Calculated properties

With B3LYP-D4/C-PCM with no outer waters, we obtain for [Co(C2H8N2)(H2O)4]³⁺ in aqueous solution (octahedral, singlet, ligand bound by 2 amine N; ligand, in any protonation state: ethylenediamine) a Co–N coordination bond length for the ligand's amine group of 1.927 Å, a shortest cobalt–water bond length of 1.930 Å and a length of the longest cobalt–water bond of 1.966 Å.